Pt (111), bare, reaction Mo(cht)(CO)3 → Mo(cht)(CO)2* + CO* (Mo(cht)(CO)3 = tricarbonyl(cycloheptatriene)molybdenum), 1.07 nm² periodic slab model | rev-vdW-DF2//r²SCAN+rVV10 (remark: r2SCAN+rVV10 missed its lab check on barriers; a lower, reacted state exists; crowded by its periodic images; its electronic state is in doubt; the adsorbed molecule has a nearly broken bond) | energy barrier with respect to the adsorbed state: 0.62 eV
Cu2O(100) with 5.6 bridging OH per nm² (a model of copper's native oxide), reaction Hf(OiPr)4 → Hf(OiPr)3* + OiPr* (with further changes of bonds; Hf(OiPr)4 = tetraisopropoxohafnium), 1.43 nm² cell | optB88-vdW//r²SCAN+rVV10 (remark: r2SCAN+rVV10 missed its lab check on barriers; a lower path may exist; crowded by its periodic images; includes a rearrangement of the surface) | energy barrier with respect to the adsorbed state: 0.84 eV
otherwise adsorbate-free Si(001)-(2×1), reaction Ge2H5* → GeH2* + GeH3* (decomposition of an adsorbed fragment; the group's GeH3 moves to a surface Si atom that is bonded to its site, and its Ge atom bonds to a surface Si atom that is bonded to its site) at neighbouring atoms of two dimers in one row (Si-Ge2H5 and Si-H), 2.36 nm² simulation cell | HSE06-D3(BJ)//r²SCAN+rVV10 (remark: r2SCAN+rVV10 missed its lab check on barriers; a state with two lone dangling bonds may have a lower, spin-polarized form) | activation energy Ea: 0.47 eV | reverse barrier: 0.69 eV
methylated amorphous SiO2 with 2.8 Si-CH3/nm² and 1.4 OH/nm² (model of SiOCH), reaction PhSH → SPh* + H* (by S-H scission, opening one of the surface's Si-O bonds; PhSH = benzenethiol), 1.45 nm² periodic slab model | ωB97M-V//r²SCAN+rVV10 (remark: r2SCAN+rVV10 missed its lab check on barriers; one patch of a glass that a learned potential made; the saddle may be that of another motion; the slab may have a lower form) | energy barrier with respect to the adsorbed state: 2.23 eV | ETS − E(separated reactants): 1.35 eV